First-principles data

1. RuO(cymene) adsorbed on Ru(10-15) precovered with 8.9 O per nm², 1.69 nm² cell, cymene: p-cymene: r2SCAN+rVV10//rev-vdW-DF2 (remark: the same calculation in rev-vdW-DF2 missed its lab check on clean surfaces; the layer rearranges into a higher form than its reference, and a lower one may exist; a bond is so stretched that an adsorbate may be little more than its pieces; the layer has a lower arrangement that the search missed; the search may have missed a lower arrangement of the layer; it binds differently on the clean surface) change in adsorption energy from the clean surface (positive if weaker) 1.45 eV